Simulation summary

formula & space group & system & theory & remark & result \\
\hline
triclinic Sn3SiAs4S4 & P1 & - & rev-vdW-DF2 & - & reciprocal of the direction-averaged inverse hole effective mass 0.755 m0 \\
monoclinic GaAl3As2P2 & Pm & neutral phosphorus antisite on the aluminum site (site 3 of 3), 32 atoms per supercell & PBEsol+D3(BJ) & - & calculated maximum gap around the Fermi energy 0.482 eV; calculated E_LUMO − E_HOMO 0.142 eV \\
RuCuAl4 & I4/mmm & - & AM05 & - & electronic density of states near the Fermi level (within about 0.4 eV) 0.470 states/eV per atom \\
monoclinic Y3LuW4N12 & C2 & - & SevenNet-l3i5 (machine-learned potential) & - & Voigt–Reuss–Hill shear modulus 37.55 GPa; aggregate Young's modulus Y (VRH) 98.92 GPa; highest Γ-point phonon frequency of the simulation cell 960.1 cm⁻¹; enthalpy of mixing ΔH_mix from the C2/c end members YWN3 and LuWN3 -2.830 meV/atom; Poisson's ratio (Hill) 0.317; polycrystalline longitudinal sound velocity 4.442 km/s \\
orthorhombic In9Ga2Sn & Pmmm & neutral indium vacancy (site 6 of 6), 24-atom simulation cell, with respect to the elemental phases & PBEsol & - & E_f 0.29 eV \\
tetragonal CaAlSi & I41md & - & r2SCAN & - & elastic stiffness constant C33 165.5 GPa; elastic stiffness constant C44 45.33 GPa; Poisson's ratio (Hill) 0.207; polycrystalline longitudinal sound velocity 7.294 km/s; polycrystalline transverse sound velocity 4.433 km/s; θ_D from the mean sound velocity 520.4 K \\
tetragonal ZnAlInSiN4 & I-4 & - & PBEsol & doubtful: it relaxed to a cell whose proportions differ from the given one's by over 8% & V/N 11.4 Å^3/atom \\
Ge2SeTe & - & Br substituting for Se in a sheet, under +0.75% of biaxial strain in its plane, 25% Br & HSE06 & - & calculated maximum gap around the Fermi energy 0.593 eV; calculated E_LUMO − E_HOMO 0.000 eV \\